When Na2H11PO8 [Pmn21] (-1.5% uniaxial strain along [100]) is calculated with HSE06+D3(BJ), the theoretical band gap is 7.25 eV.
When corundum-type In2O3 [R-3c] is calculated with r2SCAN (remark: doubtful), the hole mass (harmonic mean over directions) is 1.658 m_e.
When trigonal InAl₃Sb₃As [P3m1] (-1% biaxial strain in the (11-20) plane) is calculated with MS-B86bl, the volume is 29.2 Å³/atom.
When tetragonal CoNi₂Al [P4/mmm] is calculated with RPA@PBEsol (remark: doubtful: it includes the strain energy of another functional's geometry), the formation energy is -0.30 eV/atom.
When cubic MnNi₇ [Fm-3m] is calculated with HSEsol, the theoretical band gap is 0.00 eV.
We ran PET-OMat-S (machine-learned potential) on tetragonal Co₅PtCu [I4mm] and found that its formation energy is 0.05 eV/atom.
We ran r2SCAN+D3(BJ) on monoclinic C₁₀H₂I₂O₂S₂ [P2₁/c] (at 3 GPa) and found that its hole mass (harmonic mean over directions) is 1.269 m_e.
When orthorhombic Ru₄Co₂MnNi [Amm2] is calculated with N12 (remark: doubtful), the density of states within about 0.2 eV of the Fermi level is 1.399 states/eV per atom, the spin polarisation near the Fermi level is 7.15 % and the largest spin moment on one atom is 1.680 μB.
We ran SevenNet-0 (machine-learned potential) on trigonal Ir₅Ni₇ [P3m1] and found that its formation energy is 0.07 eV/atom.
We ran r2SCAN+D3(BJ) on monoclinic SbP₅ [Cm] (-3% biaxial strain in the (001) plane) and found that its longest distance from Sb to its first shell of neighbours is 2.871 Å and its strain normal to the (001) plane is 1.243 %.
We ran r2SCAN on Pd4AuCuSn2 [Pmmm] (-3% biaxial strain in the (001) plane) and found that its lowest optical phonon at the zone centre (negative if imaginary) is 47.79 cm⁻¹.
When tetragonal ScRhGeAl₄ [P4/mmm] is calculated with HSE06, the bulk modulus is 107 GPa.